{"compound": "gas-phase dissociative ionization e⁻ + In(NEtMe)3 → In(NEtMe)2 + NEtMe⁺ (rearranged) + 2 e⁻", "method": "PBE0-D3(BJ)//ωB97X-D3(BJ)", "remark": "not checked against measurements", "thermochemical onset at 0 K [eV]": 7.42}
{"compound": "gas-phase dissociative ionization e⁻ + NMe2Pr → (CH3)2NCH2CH2⁺ (rearranged) + CH3 + 2 e⁻", "system": "parent molecule: N,N-dimethylpropylamine", "method": "B2GP-PLYP-D3(BJ)//ωB97X-D3(BJ)", "remark": "this method's mean absolute error is over its lab check's limit", "thermochemical onset at 0 K [eV]": 8.30}
{"compound": "the gas-phase dissociative ionization e⁻ + RuI(CO) → Ru(CO) + I⁺ + 2 e⁻", "method": "CCSD(T)//ωB97X-D3(BJ)", "remark": "not checked against measurements; includes a large, rough spin-orbit shift; a ground state's spin is unsure", "thermochemical onset at 0 K [eV]": 12.76}
{"compound": "the gas-phase dissociative electron attachment e⁻ + SiCl2(SMe2) → SiCl(SMe2)⁻ + Cl", "method": "r²SCAN-D4//ωB97X-D3(BJ)", "remark": "not checked against measurements; a ground state's spin is unsure", "thermochemical onset at 0 K [eV]": 3.51}
{"compound": "the gas-phase dissociative ionization e⁻ + MgH(vinyl) → Mg(vinyl)⁺ + H + 2 e⁻", "method": "r²SCAN-D4//ωB97X-D3(BJ)", "remark": "not checked against measurements", "thermochemical onset at 0 K [eV]": 9.63}
{"compound": "the gas-phase dissociative ionization e⁻ + AuMe(PMe3) → AuMe⁺ + PMe3 + 2 e⁻", "method": "r²SCAN-D4//ωB97X-D3(BJ)", "remark": "not checked against measurements", "thermochemical onset at 0 K [eV]": 11.55}
{"compound": "gas-phase DEA reaction ReI5 + e⁻ → ReI4 + I⁻", "method": "ωB97M-V//ωB97X-D3(BJ)", "remark": "not checked against measurements", "thermochemical onset at 0 K [eV]": -1.72}
{"compound": "the gas-phase dissociative ionization e⁻ + Zr(OH)4 → Zr(OH)3 + OH⁺ + 2 e⁻", "method": "ωB97M-V//ωB97X-D3(BJ)", "remark": "not checked against measurements", "thermochemical onset at 0 K [eV]": 18.36}
{"compound": "gas-phase dissociative ionization e⁻ + Ti(vinyl)Cl3 → TiCl3⁺ + C2H3 + 2 e⁻", "method": "B2GP-PLYP-D3(BJ)//ωB97X-D3(BJ)", "remark": "not checked against measurements", "thermochemical onset at 0 K [eV]": 11.49}
{"compound": "the gas-phase dissociative ionization e⁻ + CHF2CF2CH2F → CHF2CF2CH2⁺ (rearranged) + F + 2 e⁻", "system": "parent molecule: 1,1,2,2,3-pentafluoropropane", "method": "B2GP-PLYP-D3(BJ)//ωB97X-D3(BJ)", "remark": "this method's mean absolute error is over its lab check's limit", "thermochemical onset at 0 K [eV]": 12.53}
{"compound": "dipolar dissociation (DD) channel e⁻ + InCl2(OH) → [OH]⁻ + [InCl2]⁺ + e⁻ (gas phase)", "method": "ωB97M-V//ωB97X-D3(BJ)", "remark": "not checked against measurements", "thermochemical onset at 0 K [eV]": 9.87}
{"compound": "gas-phase EI fragmentation CH3F + e⁻ → [CH3]⁺ + F + 2e⁻", "method": "ωB97M-V//ωB97X-D3(BJ)", "thermochemical onset at 0 K [eV]": 14.46}
{"compound": "gas-phase dissociative ionization e⁻ + SeMe2 → SeMe⁺ + CH3 + 2 e⁻", "method": "PBE0-D3(BJ)//ωB97X-D3(BJ)", "remark": "not checked against measurements", "thermochemical onset at 0 K [eV]": 11.41}
{"compound": "ion-pair production in the gas phase (e + InCl2(OCH2CF3) → InCl(OCH2CF3)⁺ + Cl⁻ + e)", "method": "PBE0-D3(BJ)//ωB97X-D3(BJ)", "remark": "not checked against measurements", "thermochemical onset at 0 K [eV]": 7.87}
{"compound": "dissociative ionisation of gas-phase Si2H6 by electron impact, giving SiH3⁺, neutral SiH3 and 2 outgoing electrons", "method": "B2GP-PLYP-D3(BJ)//ωB97X-D3(BJ)", "remark": "not checked against measurements", "thermochemical onset at 0 K [eV]": 11.22}
{"compound": "gas-phase ion-pair formation e⁻ + thiophene → C4H3S⁺ (SMILES [c]1ccsc1) + H⁻ + e⁻", "method": "PBE0-D3(BJ)//ωB97X-D3(BJ)", "remark": "not checked against measurements; a ground state's spin is unsure", "thermochemical onset at 0 K [eV]": 12.97}
{"compound": "gas-phase EI fragmentation pathway CH3I + e⁻ → CH3 + I⁺ + 2e⁻", "method": "PBE0-D3(BJ)//ωB97X-D3(BJ)", "thermochemical onset at 0 K [eV]": 12.73}
{"compound": "dissociative electron capture by gaseous SnClI to give SnCl⁻ and atomic iodine", "method": "ωB97M-V//ωB97X-D3(BJ)", "remark": "not checked against measurements", "thermochemical onset at 0 K [eV]": 1.28}
{"compound": "gas-phase ion-pair formation e⁻ + GeCl3(OMe) → GeCl2(OMe)⁺ + Cl⁻ + e⁻", "method": "ωB97M-V//ωB97X-D3(BJ)", "remark": "not checked against measurements", "thermochemical onset at 0 K [eV]": 8.31}
{"compound": "gas-phase dissociative electron attachment e⁻ + SbH2(NEtMe) → SbH2⁻ + NEtMe", "method": "ωB97M-V//ωB97X-D3(BJ)", "remark": "not checked against measurements", "thermochemical onset at 0 K [eV]": 0.66}
{"compound": "gas-phase dissociative electron attachment e⁻ + MoCl2(OMe) → MoCl2 + OCH3⁻", "method": "ωB97M-V//ωB97X-D3(BJ)", "remark": "not checked against measurements", "thermochemical onset at 0 K [eV]": 2.32}
{"compound": "gas-phase ion-pair formation e⁻ + GaH3(OMe2) → GaH3⁻ + Me2O⁺ + e⁻", "method": "ωB97M-V//ωB97X-D3(BJ)", "remark": "not checked against measurements", "thermochemical onset at 0 K [eV]": 10.12}
{"compound": "gas-phase EI fragmentation GaCl2(NH3) + e⁻ → [GaCl(NH3)]⁺ + Cl + 2e⁻", "method": "B2GP-PLYP-D3(BJ)//ωB97X-D3(BJ)", "remark": "not checked against measurements", "thermochemical onset at 0 K [eV]": 10.60}
{"compound": "gas-phase ion-pair formation e⁻ + SiI(NMe2) → Si(NMe2)⁺ + I⁻ + e⁻", "method": "PBE0-D3(BJ)//ωB97X-D3(BJ)", "remark": "not checked against measurements", "thermochemical onset at 0 K [eV]": 6.61}
{"compound": "gas-phase dissociative ionization e⁻ + GaMe(NMe2)2 → Ga(NMe2)2⁺ + CH3 + 2 e⁻", "method": "r²SCAN-D4//ωB97X-D3(BJ)", "remark": "not checked against measurements", "thermochemical onset at 0 K [eV]": 9.31}
{"compound": "gas-phase DEA reaction TiCl2(OH)2 + e⁻ → TiCl(OH)2 + Cl⁻", "method": "B2GP-PLYP-D3(BJ)//ωB97X-D3(BJ)", "remark": "not checked against measurements", "thermochemical onset at 0 K [eV]": 0.60}
{"compound": "electron-induced dipolar dissociation (DD) of an isolated OsBr molecule into Os⁺ and Br⁻", "method": "ωB97M-V//ωB97X-D3(BJ)", "remark": "not checked against measurements; includes a large, rough spin-orbit shift", "thermochemical onset at 0 K [eV]": 8.20}
{"compound": "gas-phase EI fragmentation SnClI3 + e⁻ → [SnI3]⁺ + Cl + 2e⁻", "method": "ωB97M-V//ωB97X-D3(BJ)", "remark": "not checked against measurements", "thermochemical onset at 0 K [eV]": 11.15}
{"compound": "gas-phase ion-pair formation e⁻ + MoCl5(NHMe) → MoCl5⁻ + NHMe⁺ (rearranged) + e⁻", "method": "r²SCAN-D4//ωB97X-D3(BJ)", "remark": "not checked against measurements", "thermochemical onset at 0 K [eV]": 3.91}
{"compound": "the gas-phase dissociative ionization e⁻ + CoI(CO) → CoI + CO⁺ + 2 e⁻", "method": "ωB97M-V//ωB97X-D3(BJ)", "remark": "not checked against measurements", "thermochemical onset at 0 K [eV]": 15.75}
{"compound": "gas-phase EI fragmentation pathway V(O)H + e⁻ → VH + O⁺ + 2e⁻", "method": "B2GP-PLYP-D3(BJ)//ωB97X-D3(BJ)", "remark": "not checked against measurements", "thermochemical onset at 0 K [eV]": 20.19}
{"compound": "Cl atom elimination upon electron attachment to isolated SnCl2(OH2) yielding SnCl(OH2)⁻ as fragments held weakly together", "method": "CCSD(T)//ωB97X-D3(BJ)", "remark": "not checked against measurements", "thermochemical onset at 0 K [eV]": 2.75}